We ran HSE12s on the palladium germanide Pd2Ge (I4/mmm) and found that its computed band gap is 0.0 eV.
When Pb2TiSiO6 (P4/mmm) is calculated with SCAN, the computed band gap is 1.4 eV.
We ran DD-r2SCANH on In2Ge2O7 (indium digermanate) (P21/c) and found that its computed band gap is 5.2 eV. In the lab, In2Ge2O7 (C2/m) shows a band gap of 4.43 eV.
When the scandium aluminum nitride Sc2AlN3 (P-3m1) ((0001) in-plane biaxial strain of -0.5%) is calculated with GW (G₀W₀@HSE06), the computed band gap is 1.7 eV.